At the HSE06 level, the Co(i)–Ge(Si) pair in Si-I (charge +1, spin 1, about C2v symmetry, nucleus: Si with 4 Si at 2.35 to 2.39 Å and 1 Co at 2.42 Å, 2.42 Å from the atom with the most spin, mean of 2 alike) (remark: the isotropic part lacks core polarization) shows an isotropic ²⁹Si hyperfine coupling a of -6.11 MHz and an axial ²⁹Si hyperfine coupling b (A∥ = a + 2b) of 1.08 MHz.